First-principles data

Ba2Ta2O7 (Imma, no. 74), +2.4% shear, axes [001] and [010] by DD-r2SCANH => theoretical min. direct gap 5.424 eV
ferroelectric orthorhombic hafnium(IV) oxide, +1% (100) biaxial strain by DD-RSH-CAM => theoretical min. direct gap 7.358 eV [observed: unstrained HfO2 (phase not stated): smallest direct gap 5.9 eV]
BaVPO6 (P312, no. 149) by MS1 => theoretical min. direct gap 1.885 eV
HgIn4P4Se (R3m, no. 160) by HSE => theoretical min. direct gap 1.006 eV